Calculated properties

r2SCAN+rVV10 predicts that Y5CTe5 in C2/m has a mean Bader charge (Y) of 1.78 e, a mean Bader charge (C) of -2.33 e and a mean Bader charge (Te) of -1.32 e. DFT-r2SCAN gives Sc6Ru2Al in Immm a mean Bader charge (Sc) of 1.24 e, a mean Bader charge (Ru) of -2.72 e and a mean Bader charge (Al) of -1.97 e. DFT-r2SCAN gives Zr11Rh4In9 in Cmmm a mean Bader charge (Zr) of 1.23 e, a mean Bader charge (Rh) of -1.76 e and a mean Bader charge (In) of -0.73 e. DFT-r2SCAN gives RuRh7Pt4 in P-3m1 a mean Bader charge (Ru) of 0.17 e, a mean Bader charge (Rh) of 0.07 e and a mean Bader charge (Pt) of -0.16 e.